Simulation summary

At the r2SCAN with HSE06 band edges level, the point defect Ar_i in wurtzite indium nitride (P6_3mc, No. 186) (Δμ_i = 0 for all elements, relative to the elemental phases) (remark: an unsure finite-size correction; a lower state may be missing; not checked against measurements) shows a formation energy with Fermi level in mid gap of 6.19 eV and a most stable charge with Fermi level in mid gap of 0.00 e.
At the rev-vdW-DF2 with HSE06 band edges level, the point defect As_Zn in ordered ZnSe0.25S0.75 (P-43m, No. 215) (ordered alloy, chemical potentials referenced to the elemental phases) (remark: not checked against measurements) shows a formation energy with Fermi level in mid gap of 2.80 eV and a most stable charge with Fermi level in mid gap of 1 e.
According to HSE, Bi on Al's site in α-AlF3 (R-3c) (with the pure elements as reservoirs) (remark: not checked against measurements) has a formation energy with Fermi level in mid gap of 7.43 eV, a most stable charge with Fermi level in mid gap of 0.00 e, a formation energy with Fermi level at valence band top (charge +2) of 3.26 eV, a formation energy with Fermi level at valence band top (charge +1) of 4.97 eV, a formation energy with Fermi level at valence band top (charge 0) of 7.43 eV and a formation energy with Fermi level at valence band top (charge -1) of 16.61 eV.
According to HSE, the point defect Li_Al in ordered AlSb0.75As0.25 (P-43m, No. 215) (ordered alloy, chemical potentials referenced to the elemental phases) (remark: not checked against measurements) has a formation energy with Fermi level in mid gap of 0.93 eV, a most stable charge with Fermi level in mid gap of -2 e, a formation energy with Fermi level at valence band top (charge -1) of 1.87 eV and a formation energy with Fermi level at valence band top (charge -2) of 2.36 eV.
According to rev-vdW-DF2 with HSE06 band edges, the point defect Mo_i in BiSbTe3 (P2/m, No. 10) (ordered alloy, chemical potentials referenced to the elemental phases) (remark: an unsure finite-size correction; a lower state may be missing; not checked against measurements) has a formation energy with Fermi level in mid gap of 2.08 eV and a most stable charge with Fermi level in mid gap of 1 e.
At the r2SCAN+rVV10 with HSE06 band edges level, the point defect Ba_Mo in 2H-molybdenum diselenide (Δμ_i = 0 for all elements, relative to the elemental phases) (remark: not checked against measurements) shows a formation energy with Fermi level in mid gap of 4.71 eV and a most stable charge with Fermi level in mid gap of -1 e.
At the HSE level, the point defect Sr_Zn in zinc telluride (F-43m, No. 216) (Δμ_i = 0 for all elements, relative to the elemental phases) (remark: not checked against measurements) shows a formation energy with Fermi level in mid gap of -0.57 eV, a most stable charge with Fermi level in mid gap of 0.00 e, a formation energy with Fermi level at valence band top (charge +2) of -0.86 eV and a formation energy with Fermi level at valence band top (charge 0) of -0.57 eV.
At the r2SCAN+rVV10 with HSE06 band edges level, Se on Sb's site in AlSb (F-43m) (with the pure elements as reservoirs) (remark: not checked against measurements) shows a formation energy with Fermi level in mid gap of -0.42 eV and a most stable charge with Fermi level in mid gap of 1 e.
At the r2SCAN with HSE06 band edges level, lead substituting for cerium in fluorite CeO2 (with the pure elements as reservoirs) (remark: not checked against measurements) shows a formation energy with Fermi level in mid gap of 9.25 eV and a most stable charge with Fermi level in mid gap of 0.00 e.
According to HSE, the point defect Ce_Ti in rhombohedral barium titanate (Δμ_i = 0 for all elements, relative to the elemental phases) (remark: a hybrid suits this metal reservoir poorly; not checked against measurements) has a formation energy with Fermi level in mid gap of -0.05 eV, a most stable charge with Fermi level in mid gap of 0.00 e and a formation energy with Fermi level at valence band top (charge 0) of -0.05 eV.
According to rev-vdW-DF2 with HSE06 band edges, the point defect Pt_i in cubic lanthanum oxide (Δμ_i = 0 for all elements, relative to the elemental phases) (remark: a lower state may be missing; not checked against measurements) has a formation energy with Fermi level in mid gap of 2.49 eV and a most stable charge with Fermi level in mid gap of 0.00 e.
At the rev-vdW-DF2 with HSE06 band edges level, vanadium replacing Bi in rhombohedral bismuth selenide (R-3m, No. 166) (Δμ_i = 0 for all elements, relative to the elemental phases) (remark: not checked against measurements) shows a formation energy with Fermi level in mid gap of -0.11 eV and a most stable charge with Fermi level in mid gap of 1 e.
At the HSE level, the point defect Ba_Hf in ordered Hf0.5Zr0.5O2 (P2_1, No. 4) (ordered alloy, chemical potentials referenced to the elemental phases) (remark: a hybrid suits this metal reservoir poorly; not checked against measurements) shows a formation energy with Fermi level in mid gap of 6.03 eV, a most stable charge with Fermi level in mid gap of -2 e, a formation energy with Fermi level at valence band top (charge 0) of 8.55 eV and a formation energy with Fermi level at valence band top (charge -2) of 11.76 eV.
According to r2SCAN with HSE06 band edges, the point defect Pd_Mg in ordered Mg0.5Zn0.5O (Pmc2_1, No. 26) (ordered alloy, chemical potentials referenced to the elemental phases) (remark: not checked against measurements) has a formation energy with Fermi level in mid gap of 6.72 eV and a most stable charge with Fermi level in mid gap of 0.00 e.
At the HSE level, a bismuth atom occupying an aluminum lattice site in ordered In0.25Al0.75P (P-43m, No. 215) (an ordered alloy, with the pure elements as reservoirs) (remark: not checked against measurements) shows a formation energy with Fermi level in mid gap of 3.19 eV, a most stable charge with Fermi level in mid gap of 0.00 e, a formation energy with Fermi level at valence band top (charge +2) of 1.42 eV, a formation energy with Fermi level at valence band top (charge +1) of 2.03 eV and a formation energy with Fermi level at valence band top (charge 0) of 3.19 eV.
According to r2SCAN with HSE06 band edges, the point defect Ge_Zn in ordered Mg0.25Zn0.75Se (P-43m, No. 215) (ordered alloy, chemical potentials referenced to the elemental phases) (remark: not checked against measurements) has a formation energy with Fermi level in mid gap of 2.29 eV and a most stable charge with Fermi level in mid gap of 1 e.
According to rev-vdW-DF2 with HSE06 band edges, the point defect Re_In in ordered In0.25Al0.75As (P-43m, No. 215) (ordered alloy, chemical potentials referenced to the elemental phases) (remark: not checked against measurements) has a formation energy with Fermi level in mid gap of 3.37 eV and a most stable charge with Fermi level in mid gap of 0.00 e.
At the HSE level, the point defect Re_Al in rhombohedral perovskite lanthanum aluminate (Δμ_i = 0 for all elements, relative to the elemental phases) (remark: a hybrid suits this metal reservoir poorly; not checked against measurements) shows a formation energy with Fermi level in mid gap of 5.40 eV, a most stable charge with Fermi level in mid gap of 1 e, a formation energy with Fermi level at valence band top (charge +4) of -2.85 eV, a formation energy with Fermi level at valence band top (charge +3) of -1.52 eV, a formation energy with Fermi level at valence band top (charge +2) of 0.32 eV and a formation energy with Fermi level at valence band top (charge +1) of 2.66 eV.
At the HSE level, the point defect Cu_Hf in hafnium silicate (I4_1/amd, No. 141) (Δμ_i = 0 for all elements, relative to the elemental phases) (remark: a hybrid suits this metal reservoir poorly; not checked against measurements) shows a formation energy with Fermi level in mid gap of 9.54 eV, a most stable charge with Fermi level in mid gap of -2 e, a formation energy with Fermi level at valence band top (charge +1) of 13.10 eV, a formation energy with Fermi level at valence band top (charge -1) of 15.22 eV, a formation energy with Fermi level at valence band top (charge -2) of 16.79 eV and a formation energy with Fermi level at valence band top (charge -3) of 22.10 eV.
At the rev-vdW-DF2 with HSE06 band edges level, Fe on Li's site in ferroelectric LiNbO3 (R3c) (with the pure elements as reservoirs) (remark: not checked against measurements) shows a formation energy with Fermi level in mid gap of 1.40 eV and a most stable charge with Fermi level in mid gap of 2 e.
At the HSE level, the point defect Fe_Ga in ordered Ga0.875Al0.125As (F-43m, No. 216) (ordered alloy, 24g site with 4-fold As coordination, mean distance 2.46 Å, atoms exchanged with the pure elemental phases) (remark: a hybrid suits this metal reservoir poorly; not checked against measurements) shows a formation energy with Fermi level in mid gap of 1.01 eV, a most stable charge with Fermi level in mid gap of -1 e, a formation energy with Fermi level at valence band top (charge 0) of 1.34 eV and a formation energy with Fermi level at valence band top (charge -1) of 1.75 eV.
According to r2SCAN+rVV10 with HSE06 band edges, P on Se's site in rock-salt PbSe (Fm-3m) (with the pure elements as reservoirs) (remark: not checked against measurements) has a formation energy with Fermi level in mid gap of 1.52 eV and a most stable charge with Fermi level in mid gap of -1 e.
According to rev-vdW-DF2 with HSE06 band edges, the point defect Mo_i in zinc blende cadmium telluride (Δμ_i = 0 for all elements, relative to the elemental phases) (remark: a lower state may be missing; not checked against measurements) has a formation energy with Fermi level in mid gap of 3.95 eV and a most stable charge with Fermi level in mid gap of 2 e.
At the r2SCAN with HSE06 band edges level, the point defect Be_Al in ordered AlSb0.125As0.875 (F-43m, No. 216) (ordered alloy, 16e Wyckoff site, As3Sb1 coordination, average bond length 2.49 Å, chemical potentials of the pure elements) (remark: not checked against measurements) shows a formation energy with Fermi level in mid gap of 0.89 eV and a most stable charge with Fermi level in mid gap of -1 e.